LAK with a full core hole on r2SCAN geometries run on amorphous InGaZnO₄, O atom (neighbours Ga at 1.90 Å (which has 4 O), Zn at 2.04 Å (5 O), Zn at 2.12 Å (5 O), In at 2.17 Å (6 O)), quenched sample no. 5, free of defects, convolved with a 1 eV broadening function, energies calibrated on the observed peak of ZnO (remark: such values missed their lab check; a learned potential made the glass) finished: onset energy of the oxygen K-edge NEXAFS spectrum at the 0.25 Mb level = 532.21 eV, absorption-weighted mean photon energy ⟨E⟩ at the O K edge from 528 to 548 eV = 538.45 eV, O K-edge XANES peak energy (peak 1 of 3) = 534.4 eV, photon energy of O K-edge absorption peak 2 of 3 = 537.5 eV, energy position of peak 3 of 3 in the O K-edge absorption spectrum = 540.9 eV
LAK with a full core hole on r2SCAN geometries run on amorphous In-Ga-Zn-O (In:Ga:Zn = 1:3:6), O atom (neighbours Zn at 1.97 Å (which has 4 O), Zn at 2.01 Å (5 O), Zn at 2.05 Å (5 O), In at 2.10 Å (6 O)), quenched sample no. 1, free of defects, convolved with a 1 eV broadening function, energies calibrated on the observed peak of ZnO (remark: such values missed their lab check; a learned potential made the glass) finished: onset energy of the oxygen K-edge NEXAFS spectrum at the 0.25 Mb level = 531.71 eV, absorption-weighted mean photon energy ⟨E⟩ at the O K edge from 528 to 548 eV = 538.68 eV, O K-edge XANES peak energy (peak 1 of 3) = 534.4 eV, photon energy of O K-edge absorption peak 2 of 3 = 538.7 eV, energy position of peak 3 of 3 in the O K-edge absorption spectrum = 545.7 eV
r2SCAN with half a core hole run on amorphous In-Ga-Zn oxide (In:Ga:Zn = 4:2:3), O atom (neighbours Ga at 1.81 Å (which has 4 O), Zn at 2.05 Å (4 O), In at 2.14 Å (6 O)), defect-free, quenched sample 4, 1 eV broadening, energy scale calibrated to ZnO's measured peak (remark: such values missed their lab check; a learned potential made the glass) finished: onset energy of the oxygen K-edge NEXAFS spectrum at the 0.25 Mb level = 531.87 eV, absorption-weighted mean photon energy ⟨E⟩ at the O K edge from 528 to 548 eV = 538.62 eV, O K-edge XANES peak energy (peak 1 of 3) = 534.4 eV, photon energy of O K-edge absorption peak 2 of 3 = 537.9 eV, energy position of peak 3 of 3 in the O K-edge absorption spectrum = 543.0 eV
LAK with a full core hole on r2SCAN geometries run on amorphous In-Ga-Zn-O (In:Ga:Zn = 4:1:1), O atom (neighbours Ga at 1.96 Å (which has 4 O), Zn at 2.01 Å (4 O), In at 2.05 Å (4 O); 1.81 Å from the defect) at an O vacancy (charge +2; the missing O was bonded to 3 In and 1 Ga; nearest metals Ga at 1.6 Å, In at 2.1 Å, In at 2.5 Å, In at 2.8 Å and In at 3.3 Å), broadening = 1 eV, energy calibrated to expt. ZnO peak (remark: such values missed their lab check; a learned potential made the glass) finished: onset energy of the oxygen K-edge NEXAFS spectrum at the 0.25 Mb level = 531.07 eV, absorption-weighted mean photon energy ⟨E⟩ at the O K edge from 528 to 548 eV = 538.53 eV, O K-edge XANES peak energy (peak 1 of 4) = 533.7 eV, photon energy of O K-edge absorption peak 2 of 4 = 538.5 eV, energy position of peak 3 of 4 in the O K-edge absorption spectrum = 542.4 eV, oxygen K-edge absorption peak energy (4th of 4 peaks) = 546.1 eV